Task: estimate the HSE result for electrons as charge carriers in ErAl$_3$(BO$_3$)$_4$ in R32.
Answer: maximum S²σ/τ at room temperature 13 ×10¹⁰ W/(m K² s), maximum S²σ/τ at 600 K 20 ×10¹⁰ W/(m K² s) and maximum S²σ/τ at 900 K 20 ×10¹⁰ W/(m K² s)

Q: What does r2SCAN with spin–orbit coupling give for hole carriers in Ag$_2$SiSe$_3$ in Cmc2$_1$ (remark: The undoped crystal's own electrons and holes change the coefficient by 10 μV/K or more up to 10¹⁸ per cm³ at 900 K, and the second set's often at heavier doping and lower temperature too. Those values hang on the gap, and on giving electrons and holes the same relaxation time. r2SCAN usually makes a gap too narrow. HSE06 gives these bands a gap of 1.47 eV)?
A: The maximum power factor per unit relaxation time (PF/τ) for Seebeck magnitudes ≥ 100 μV/K at 600 K is 15 ×10¹⁰ W/(m K² s).